Crystal	Space group	System	Functional	Remark	Result	experiment
HfZrTi₂Mo₂N₆	No. 6	-	rSCAN	doubtful: it includes the strain energy of another functional's geometry	formation energy per atom -1.5 eV atom⁻¹	-
rhombohedral BiAlO3	R3c	(11-20) surface, 5.4 Å film	PBE	-	CBM depth below vacuum 2.6 eV	-
Ta2O5	Cmmm	-	LDA	doubtful: it includes the strain energy of another functional's geometry	formation energy per atom -3.2 eV atom⁻¹	Ta2O5 (phase not stated): formation enthalpy = -2050 kJ/mol, or -3.035 eV/atom (298 K)
TiPt₂TeSSe₄	-	sheet	PBE	-	mixing enthalpy ΔH_mix with respect to TiPt₂S₂Se₄ and TiPt₂Te₂Se₄ in the same 2D structure 36.10 meV/atom	-
SrAl₂Si₂(101̄1) surface	No. 164	9.7 Å film	PBEsol	-	mean density of states in a window of roughly ±0.2 eV centred on EF 0.065 states/eV per atom	-
Mo₄S₅Te₂Se	No. 6	-	PBE+D3(BJ)	-	formation energy per atom -0.8 eV atom⁻¹	-
HfMoO₅(010) surface	No. 8	9.6 Å film	PET-MAD-S 1.6 (machine-learned potential)	-	surface energy γ 0.4 J/m²	-
In₂GaN₂As	No. 44	-	PBE+D3	-	mean density of states in a window of roughly ±0.2 eV centred on EF 0.162 states/eV per atom	-
Zr₂Sc₂InGa	No. 187	-	LDA	-	volume 20 Å³/atom	-
tetragonal PbTiO₃	-	neutral vacant Pb site, 30-atom cell, from the pure elements	PW91	doubtful: it includes the strain energy of another functional's geometry	defect formation energy 3.8 eV	-
BaSrHf₂O₆	No. 225	-	PBE	-	θD^el 488.3 K	-
CsMnI₃	No. 194	neutral vacant Mn site, 30-atom cell	r2SCAN	-	calculated largest spacing between adjacent energy levels near the Fermi level 1.776 eV; calculated energy gap between occupied and unoccupied states 0.202 eV	-